Calculated properties

* Ba2YAlO5 (P21/c), (100) surface plane, top layer O, then Ba: r2SCAN meta-GGA filled surface states above valence top 0.53 eV, empty surface states below conduction bottom 0.19 eV, tensile surface stress averaged over directions 0.0 N/m
* Be2(BO3)F (R-3c), (10-110) surface plane, top layer half a plane of F, then O: r2SCAN meta-GGA filled surface states above valence top 1.87 eV, empty surface states below conduction bottom 0.18 eV, tensile surface stress averaged over directions -0.4 N/m
* Bi2OS2 (P4/nmm), (001) surface plane, top layer S, then Bi: r2SCAN+rVV10 filled surface states above valence top 0.18 eV, tensile surface stress averaged over directions 0.3 N/m
* LaErS3 (P21/m), (10-3) surface plane, top layer S, then Er, ErS, LaS and S: r2SCAN meta-GGA (remark: 4f levels left out) filled surface states above valence top 0.12 eV, tensile surface stress averaged over directions 0.8 N/m
* Cs2PtH6 (Fm-3m), (331) surface plane, top layer 2 H, then Cs: r2SCAN meta-GGA filled surface states above valence top 0.28 eV, tensile surface stress averaged over directions 0.1 N/m
* BaY4Si5O17 (P21/m), (100) surface plane, top layer 2 O, then Y2O7: r2SCAN meta-GGA filled surface states above valence top 0.67 eV, empty surface states below conduction bottom 0.40 eV, tensile surface stress averaged over directions 1.5 N/m
* CoFeO(PO4) (Pnma), (100) surface, ending in O over Fe: r2SCAN+U filled surface states above valence top 0.75 eV, empty surface states below conduction bottom 0.49 eV, tensile surface stress averaged over directions 0.3 N/m
* wolframite-type GaTaO4 (P2/c), (111) surface plane, top layer O, then O and O: r2SCAN meta-GGA filled surface states above valence top 0.43 eV, tensile surface stress averaged over directions 2.6 N/m
* KCuO2 (Cmcm), (110) surface plane, top layer K, then 2 O: r2SCAN meta-GGA filled surface states above valence top 0.10 eV, tensile surface stress averaged over directions 0.0 N/m
* Na2Mn(SO4)2 (C2/c), (11-1) surface, ending in half a plane of O over MnO3: r2SCAN+U filled surface states above valence top 0.34 eV, empty surface states below conduction bottom 0.34 eV, tensile surface stress averaged over directions 0.8 N/m
* KSmF4 (Pnma), (102) surface, ending in F over KF: r2SCAN meta-GGA (remark: 4f levels left out) filled surface states above valence top 0.52 eV, empty surface states below conduction bottom 1.02 eV, tensile surface stress averaged over directions 0.1 N/m
* FeAlF6 (R-3), (01-12) surface, ending in F over 2 F: r2SCAN+U filled surface states above valence top 1.79 eV, tensile surface stress averaged over directions 0.4 N/m